Calculated properties

At the HSE06+D3(BJ) level, C₂₀H₁₄N₂S₆ (#14) (under 4.5 GPa pressure) shows a calculated band gap of 1.19 eV. According to HSEsol, Ca2Ga2O5 (Ima2) has a calculated band gap of 3.85 eV. At the PBEsol level, CrSnO2 (P63/mmc) (spins up-up-down-down) shows a calculated band gap of 0.00 eV. At the r²SCAN level, EuMg₅ intermetallic (#191) shows a calculated band gap of 0.00 eV.